First-principles data

As₄Ga₅P [#44]; MACE-MPA-0 (machine-learned potential); formation energy: -0.37 eV/atom